When the reaction Ti(Cp)* + H* → Ti* + CpH* on Al-terminated γ-TiAl(110) is calculated with RPBE//rev-vdW-DF2 (remark: this method puts whole depositions too far uphill), the reaction energy at infinite separation of the adsorbed species is 2.68 eV. We ran optB88-vdW//rev-vdW-DF2 on the Langmuir–Hinshelwood step cyclo[C(CHCH2)CCHCHCH](a) + O(a) → cyclo[C(CHCH2)CCCHCH](a) + OH(a) over Ru(10-15) (remark: not checked against measurements) and found that its reaction energy at infinite separation of the adsorbed species is 0.37 eV. When the decomposition of adsorbed CH3Br to adsorbed CH3 and adsorbed Br on the silicon-terminated (10-11) face of hexagonal MoSi2 is calculated with optB88-vdW//rev-vdW-DF2 (remark: not checked against measurements; the surface itself rearranges), the reaction energy at infinite separation of the adsorbed species is -1.78 eV. When the reaction CH2NH* → CH2* + NH* on Si-terminated ZrSi2(021) (axes c < a < b) is calculated with optB88-vdW//rev-vdW-DF2 (remark: not checked against measurements), the reaction energy at infinite separation of the adsorbed species is -1.04 eV. We ran rev-vdW-DF2 on the reaction WO2Cl2* + H* → WO2Cl* + HCl* on W(110) (remark: this method puts whole depositions too far uphill; a pose with a barely broken bond is lower) and found that its reaction energy at infinite separation of the adsorbed species is 1.70 eV. When CH3C(CH)CH2(ads) → CH3C(CH)CH(ads) + H(ads) on RhAl(110) with mixed Al/Rh termination is calculated with r2SCAN+rVV10//rev-vdW-DF2 (remark: not checked against measurements), the reaction energy at infinite separation of the adsorbed species is 0.03 eV. When the elementary step BN* → B* + N* on the Ni-terminated (100) surface of δ-phase Ni2Si in the b < a < c axis setting is calculated with rev-vdW-DF2 (remark: not checked against measurements), the reaction energy at infinite separation of the adsorbed species is 1.18 eV. We ran optB88-vdW//rev-vdW-DF2 on the reaction Al(CH3CH(CH2)CH3)3Cl* → Al(CH3CH(CH2)CH3)2Cl* + CH3CH(CH2)CH3* on Al-terminated RuAl(100) (remark: this method puts whole depositions too far uphill) and found that its reaction energy at infinite separation of the adsorbed species is -0.38 eV. When the etch step (*Si)2(*SiF)Si• + F2(g) → (*Si)2(*SiF)SiF + F(g) (the dangling bond taking F from F2) on silicon (100)-(2×1) with a single fluorine on each dimer atom (1.18 nm² cell) is calculated with r2SCAN+rVV10 (remark: not checked against measurements; other bonds change too), the reaction energy at infinite separation of both reactants and products is -4.04 eV. We ran rev-vdW-DF2 on COOH(ads) → CO2(ads) + H(ads) on the Cu(111) surface (remark: not checked against measurements) and found that its reaction energy at infinite separation of the adsorbed species is -0.50 eV. When bond cleavage in MoO2(NH3)Br* yielding MoO2(NH3)* and Br* on the Mo/N-terminated (001) facet of β-phase Mo2N is calculated with rev-vdW-DF2 (remark: this method puts whole depositions too far uphill), the reaction energy at infinite separation of the adsorbed species is -0.53 eV. We ran optB88-vdW//rev-vdW-DF2 on the reaction Al(CH3CH(CH2)CH3)3Cl* → Al(CH3CH(CH2)CH3)2Cl* + CH3CH(CH2)CH3* on Al/Ir-terminated IrAl(110) (remark: this method puts whole depositions too far uphill; a bond is so stretched that an adsorbate may be little more than its pieces; an adsorbate has partly split) and found that its reaction energy at infinite separation of the adsorbed species is -1.17 eV. When the reaction Mo(CO)6 → Mo(CO)5* + CO* (dissociative adsorption) on clean molybdenum (110) surface (1.12 nm² cell) is calculated with r2SCAN+rVV10 (remark: not checked against measurements), the reaction energy with the separated reactants as the zero of energy, to the product is -5.77 eV and the energy of the product at the best site found, relative to the separated reactants is -6.45 eV. When the reaction CH3CH2CH2CH2* → CH3CH2CH2CH* + H* on Ni/Si-terminated NiSi(010) (axes b < a < c) is calculated with optB88-vdW//rev-vdW-DF2 (remark: not checked against measurements), the reaction energy at infinite separation of the adsorbed species is -0.03 eV. When the adsorbate reaction HI* + F* ⟶ HF* + I* on the (111) surface of rhodium is calculated with r2SCAN+rVV10//rev-vdW-DF2 (remark: not checked against measurements; the slab's lower magnetic state isn't used), the reaction energy at infinite separation of the adsorbed species is -1.80 eV. We ran r2SCAN+rVV10//rev-vdW-DF2 on ligand loss from Ir(acac)(CH3C(O)CC(CH3)O)* to give Ir(acac)* and CH3C(O)CC(CH3)O* on Ir(111) (acac: acetylacetonate) (remark: this method puts whole depositions too far uphill) and found that its reaction energy at infinite separation of the adsorbed species is 0.20 eV.